{"formula": "corundum-type gallium oxide", "case": "Na_Ga center, charge -2", "xc": "DFT-PBEsol", "on-site force constant of Na (softest direction) [eV/Å²]": 6.7, "on-site force constant of Na (intermediate direction) [eV/Å²]": 10.4, "on-site force constant of Na (stiffest direction) [eV/Å²]": 10.4}
{"formula": "wurtzite GaN", "sg": "P63mc", "case": "Na on Ga's site, charge -2", "xc": "DFT-HSE06", "on-site force constant of Na (softest direction) [eV/Å²]": 8.0, "on-site force constant of Na (intermediate direction) [eV/Å²]": 8.9, "on-site force constant of Na (stiffest direction) [eV/Å²]": 8.9}
{"formula": "zinc-blende BP", "sg": "F-43m", "case": "interstitial Na, charge +1", "xc": "DFT-r2SCAN", "on-site force constant of Na (in any direction) [eV/Å²]": 20.8}
{"formula": "zinc-blende aluminum phosphide", "sg": "F4̄3m, no. 216", "case": "Na_Al center, charge -2", "xc": "DFT-HSE06", "remark": "its small supercell probably lowers the symmetry", "on-site force constant of Na (softest direction) [eV/Å²]": 5.1, "on-site force constant of Na (intermediate direction) [eV/Å²]": 5.1, "on-site force constant of Na (stiffest direction) [eV/Å²]": 5.3}